formula, method, excess volume per area [Å]
asymmetric 52.2° grain boundary (3 -4 0)/(2 -11 10) (Σ75) in fcc Al, r²SCAN, 0.41